Computed values

At the r2SCAN+rVV10 level, Ca2Cu [Pnma] shows a ΔEf of -0.07 eV/atom.
According to r²SCAN, Y2AlTeSeBr3Cl2 [C2, #5] has a ΔEf of -1.90 eV/atom.
According to r2SCAN+rVV10, Ba3MgTe2S3 [P63/m, #176] has a ΔEf of -1.92 eV/atom.
According to r²SCAN, ScTa2C3 [Immm, #71] has a ΔEf of -0.83 eV/atom.
At the r²SCAN level, La3Ga3Cr2O12 [Ia-3d, #230] shows a ΔEf of -2.85 eV/atom.
According to r2SCAN+rVV10, TiRuTe [F-43m, #216] has a ΔEf of -0.69 eV/atom.
At the r²SCAN level, Os2GeSi2 [Pbcn, #60] shows a ΔEf of -0.28 eV/atom.
According to vdW-DF-cx, ordered W0.75Mo0.25Se2 [P-6m2, #187] has a ΔEf of -0.60 eV/atom.